Hg6As3PCl4 [P1]; vdW-DF-C09 (remark: doubtful: it includes the strain energy of another functional's geometry); energy of mixing from Hg3As2Cl2 and Hg3P2Cl2 in the P-1 structure: 3.752 meV/atom